First-principles data

Within MACE-MPA-0 (machine-learned potential), Fe3 V1 Zr2 [R-3m] is found to have a formation energy of -0.3 eV per atom.
Cu1 Li1 Mg1 Zn1 [F-43m] was studied in DFT (LDA), where its formation energy equals -0.1 eV per atom.
Within PET-OMat-S (machine-learned potential), In7NAs6 [R3m] is found to have a formation energy of -0.1 eV per atom.
Within PET-MAD-S 1.6 (machine-learned potential), ordered SrScIn0.5Ga0.5 [Imma] is found to have a formation energy of -0.5 eV per atom.
Within LAK, B4 Hf3 [Immm] (remark: doubtful: it includes the strain energy of another functional's geometry) is found to have a formation energy of -0.9 eV per atom.
Within DFT (LDA), Ba1 Cd1 O6 Pt2 [Amm2] (remark: doubtful: it includes the strain energy of another functional's geometry) is found to have a formation energy of -1.4 eV per atom.
Cd1 Ru2 Y3 [P4/mmm] was studied in DFT-PBEsol, where its formation energy equals -0.3 eV per atom.
F4 La1 Te4 Y3 [P2/m] was studied in DFT (r2SCAN), where its formation energy equals -2.8 eV per atom.